First-principles data

Crystal  Case  Method  Remark  Core-level S 2p3/2 binding-energy shift (relative to S bonded to H and C in gaseous EtSH, after adding the adsorbate-free surface's work function) [eV]
adsorbate-free Ru(0001)  S atom (in C2H5S; bonded to C, and to 3 Ru of the surface) of the adsorbed product of the step EtSH → SEt* + H* (EtSH dissociates at a bond to H), adsorbed at a surface density of 0.99 × 10¹⁴ per cm²  RPBE ΔSCF on r²SCAN+rVV10 geometries  not checked against measurements; the product may have lower forms  -1.45